Calculated properties

- wet-etch cleavage of the Si–P bond of SiF3–PH2 (Si:P cluster model) by HF2⁻(aq), 3 further explicit waters, etchant at 1 mol/L, associative path: ωB97M-V/C-PCM//B3LYP-D4 (remark: this method missed its lab check) Gibbs free energy of the reactant complex relative to the separated reactants at 25 °C 39.1 kJ mol⁻¹, relative Gibbs energy of intermediate 1 (adduct, 25 °C, separated reactants = 0) -13.5 kJ mol⁻¹, ΔG(separated reactants → TS2) for Si–F bond formation with transfer of H at 25 °C 8.4 kJ mol⁻¹, Gibbs free energy of the second intermediate (adduct) relative to the separated reactants at 25 °C -2.0 kJ mol⁻¹, G_rel of the 3rd TS (2 H transfers, T = 25 °C, separated reactants as reference) 3.6 kJ mol⁻¹, G_rel of the 3rd intermediate (adduct, T = 25 °C, zero at isolated reactants) -93.2 kJ mol⁻¹
- aqueous cleavage of the Si-H bond of Si-H on the dimer of a nine-atom cage cut from Si(100) and capped with H (a cluster model of silicon) by water (helped by NH3), 3 further explicit waters, etchant at 1 mol/L, associative path: ωB97M-V/C-PCM//B3LYP-D4 (remark: this method missed its lab check) Gibbs free energy of the reactant complex relative to the separated reactants at 25 °C 36.3 kJ mol⁻¹, ΔG_TS1 referenced to the separate reactants (Si–O bond making and H transfer, T = 25 °C) 79.2 kJ mol⁻¹, ΔGIM relative to the sum of the isolated reactants (adduct intermediate, T = 25 °C) 68.3 kJ mol⁻¹, ΔG(TS2) vs. separated reactants (Si-H breaks, 2 H transfers, 25 °C) 109.5 kJ mol⁻¹, ΔG(separated reactants → product complex) at 25 °C -16.8 kJ mol⁻¹
- aqueous cleavage of the Sn-O bond of Sn(OH)3-OSn(OH)2CH3 (a cluster model of a tin-oxo resist) by F⁻, 3 further explicit waters, etchant at 1 mol/L, a path on which the metal first binds the new group: PBE0-D3(BJ)/SMD//B3LYP-D4 (remark: this method missed its lab check; includes the metal's uptake of water; the metal may hold too few waters; forms with a further bridge, which can be much lower, were left out) Gibbs free energy of the reactant complex relative to the separated reactants at 25 °C -35.9 kJ mol⁻¹, Gibbs free energy of TS2 (Sn–O bond cleavage) relative to the separated reactants at 25 °C -14.9 kJ mol⁻¹, ΔG(separated reactants → product complex) at 25 °C -34.7 kJ mol⁻¹
- HF attack on the germanium model cluster Ge(GeH3)(OH)2-GeH3 with Ge–Ge bond rupture in aqueous solution, 4 further explicit waters, etchant at 1 mol/L, associative path: LC-ωPBE-D3(BJ)/SMD//B3LYP-D4 (remark: this method missed its lab check) Gibbs free energy of the reactant complex relative to the separated reactants at 25 °C 20.4 kJ mol⁻¹, relative Gibbs energy of intermediate 1 (adduct, 25 °C, separated reactants = 0) 54.5 kJ mol⁻¹, G(TS2) − G(separated reactants) for the Ge–Ge bond-breaking step at 25 °C 150.2 kJ mol⁻¹, free energy of intermediate 2, with the bond cleaved and a new group on the centre, relative to the isolated reactants at 25 °C 143.5 kJ mol⁻¹, ΔG(separated reactants → product complex) at 25 °C 4.8 kJ mol⁻¹
- Si–N bond cleavage in Si(NH2)2(OH)-NHSiH3 (silicon nitride cluster model) via acid hydrolysis with aqueous H3O⁺, 1 further explicit water, etchant at 1 mol/L, associative path: DLPNO-CCSD(T)/CBS//B3LYP-D4 plus ωB97M-V/SMD solvation (remark: this method missed its lab check; with so few waters the separated reactants lie too high, so the etchant seems too reactive) Gibbs free energy of the reactant complex relative to the separated reactants at 25 °C -43.8 kJ mol⁻¹, Gibbs energy of activation Δ‡G for TS1 measured from the isolated reactants (formation of the Si-O bond, 25 °C) -26.8 kJ mol⁻¹, relative Gibbs energy of intermediate 1 (adduct, 25 °C, separated reactants = 0) -36.6 kJ mol⁻¹, ΔG‡ of TS2 (2 H transfers) measured from the separated reactants at 25 °C 1.5 kJ mol⁻¹, Gibbs free energy of the second intermediate (adduct) relative to the separated reactants at 25 °C -101.5 kJ mol⁻¹, G_rel of the 3rd TS (2 H transfers, T = 25 °C, separated reactants as reference) 2.2 kJ mol⁻¹
- cleavage of the Si–O bond by HF in water for the Si(OH)3-OSi(OH)3 cluster model of SiO2, 6 further explicit waters, etchant at 1 mol/L, associative path: LC-ωPBE-D3(BJ)/SMD//B3LYP-D4 (remark: this method missed its lab check) Gibbs free energy of the reactant complex relative to the separated reactants at 25 °C 11.2 kJ mol⁻¹, Gibbs energy of activation Δ‡G for TS1 measured from the isolated reactants (formation of the Si-F bond, 25 °C) 50.9 kJ mol⁻¹, relative Gibbs energy of intermediate 1 (adduct, 25 °C, separated reactants = 0) 32.2 kJ mol⁻¹, free energy of the hydrogen-transfer transition state TS2 with respect to the isolated reactants at 25 °C 36.4 kJ mol⁻¹, Gibbs free energy of the second intermediate (adduct) relative to the separated reactants at 25 °C 37.7 kJ mol⁻¹, free energy of the third transition state (Si-O bond breaking) with respect to the isolated reactants at 25 °C 44.8 kJ mol⁻¹
- Si–O bond rupture in Si(OH)3-OH on reaction with H3PO4 in aqueous medium, 2 further explicit waters, etchant at 1 mol/L, associative path: PBE0-D3(BJ)/SMD//B3LYP-D4 (remark: this method missed its lab check) Gibbs free energy of the reactant complex relative to the separated reactants at 25 °C 8.5 kJ mol⁻¹, Gibbs energy of activation Δ‡G for TS1 measured from the isolated reactants (formation of the Si-O bond, 25 °C) 43.3 kJ mol⁻¹, relative Gibbs energy of intermediate 1 (adduct, 25 °C, separated reactants = 0) 39.1 kJ mol⁻¹, free energy of the hydrogen-transfer transition state TS2 with respect to the isolated reactants at 25 °C 50.3 kJ mol⁻¹, Gibbs free energy of the second intermediate (adduct) relative to the separated reactants at 25 °C 40.7 kJ mol⁻¹, free energy of the third transition state (Si-O bond breaking) with respect to the isolated reactants at 25 °C 42.6 kJ mol⁻¹
- oxidation of the Si-Si bond in the silicon cluster model Si(SiH3)F2-SiH3 by H2O2 in aqueous solution, 1 further explicit water, etchant at 1 mol/L, multistep oxidation: r2SCAN-D4/SMD//B3LYP-D4 (remark: this method missed its lab check) Gibbs free energy of the reactant complex relative to the separated reactants at 25 °C 22.7 kJ mol⁻¹, Gibbs energy of activation Δ‡G for TS1 measured from the isolated reactants (formation of the Si-O bond, 25 °C) 67.7 kJ mol⁻¹, relative Gibbs energy of intermediate 1 (adduct, 25 °C, separated reactants = 0) 56.0 kJ mol⁻¹, free energy of the hydrogen-transfer transition state TS2 with respect to the isolated reactants at 25 °C 93.3 kJ mol⁻¹, Gibbs free energy of the second intermediate (adduct) relative to the separated reactants at 25 °C 55.3 kJ mol⁻¹, ΔG(separated reactants → product complex) at 25 °C -520.2 kJ mol⁻¹
- SiH2(GeH3)-H + H2SO5 reaction (aqueous Si-H oxidation, cluster model of SiGe), 3 further explicit waters, etchant at 1 mol/L, its parts already together, one-step oxidation: r2SCAN-D4/SMD//B3LYP-D4 (remark: this method missed its lab check) Gibbs free energy of the reactant complex relative to the separated reactants at 25 °C 31.7 kJ mol⁻¹, relative Gibbs free energy of the TS (separated reactants = 0, 25 °C, forms Si-O and H-O, breaks Si-H and O-O, transfers 2 H) 74.1 kJ mol⁻¹, ΔG(separated reactants → product complex) at 25 °C -390.4 kJ mol⁻¹
- cleavage of the B–O bond in the borosilicate glass model cluster B(OH)2-OSi(OH)3 by aqueous HF, 2 further explicit waters, etchant at 1 mol/L, associative path: ωB97M-V/SMD//B3LYP-D4 (remark: this method missed its lab check) Gibbs free energy of the reactant complex relative to the separated reactants at 25 °C 20.6 kJ mol⁻¹, ΔG_TS1 referenced to the separate reactants (B–F bond making and H transfer, T = 25 °C) 57.7 kJ mol⁻¹, relative Gibbs energy of intermediate 1 (adduct, 25 °C, separated reactants = 0) 28.7 kJ mol⁻¹, Gibbs free energy of the second intermediate (adduct) relative to the separated reactants at 25 °C 33.7 kJ mol⁻¹, free energy of the third transition state (B-O bond breaking) with respect to the isolated reactants at 25 °C 43.5 kJ mol⁻¹, ΔG(separated reactants → product complex) at 25 °C 13.3 kJ mol⁻¹
- HF attack on the Si–H bond of SiH3-H in aqueous solution, with H3O⁺ present, 3 further explicit waters, etchant at 1 mol/L, its parts already together, direct path with no adduct: LC-ωPBE-D3(BJ)/SMD//B3LYP-D4 (remark: this method missed its lab check) Gibbs free energy of the reactant complex relative to the separated reactants at 25 °C 28.2 kJ mol⁻¹, activation free energy ΔG‡ for Si–H scission with Si–F bond formation and 3 H transfers at 25 °C (referenced to infinitely separated reactants) 98.2 kJ mol⁻¹, ΔG(separated reactants → product complex) at 25 °C -43.9 kJ mol⁻¹
- the aqueous cleavage of the Ge-O bond of Ge(GeH3)2(OH)-OGeH3 (a cluster model of germanium's native oxide) by acid hydrolysis with H3O⁺, 3 further explicit waters, etchant at 1 mol/L, associative path: ωB97M-V/C-PCM//B3LYP-D4 (remark: this method missed its lab check) Gibbs free energy of the reactant complex relative to the separated reactants at 25 °C 27.3 kJ mol⁻¹, Gibbs energy of activation Δ‡G for TS1 measured from the isolated reactants (formation of the Ge-O bond, 25 °C) 45.7 kJ mol⁻¹, ΔGIM relative to the sum of the isolated reactants (adduct intermediate, T = 25 °C) 33.1 kJ mol⁻¹, ΔG‡ of the second TS (Ge–O scission with H transfer, 25 °C) measured from the separated reactants 33.2 kJ mol⁻¹, ΔG(separated reactants → product complex) at 25 °C 37.8 kJ mol⁻¹